First-principles data

| formula | case | theory | remark | result |
|---|---|---|---|---|
| TiN(111) ending in a complete oxygen layer at the would-be nitrogen sites, with every third O atom bonded to H | reaction O-[C6H11]* + Ru(EtCp)2 → O-Ru(EtCp)* + [C6H11]EtCp (Ru(EtCp)2 = bis(ethylcyclopentadienyl)ruthenium) at a full inhibitor layer of 3-hexyne (bound by hexyne + H* → C6H11*; 3.1 per nm²), cell footprint 1.62 nm² | r2SCAN+rVV10 | not checked against measurements; from a constrained structure, not a true saddle; other bonds change too | transition-state energy (relative to the separated reactants) 6.26 eV; activation barrier (from the adsorbed state) 6.90 eV |
| amorphous HfO2 surface bearing 6.7 OH groups per nm² | Hf(NO3)4 adsorbed on a full inhibitor layer of bis(dimethylamino)dimethylsilane (bound by SiMe2(NMe2)2 + H* → SiC4H12N* + C2H7N; 1.7 per nm²), 1.19 nm² periodic slab, gas held at 10 Pa | transition-state theory on rev-vdW-DF2//r2SCAN+rVV10 | not checked against measurements; one patch of a glass that a learned potential made; with estimated vibrations | log10 of the equilibrium fractional coverage by the intact molecule, ignoring reactions (250 °C) -10.2 |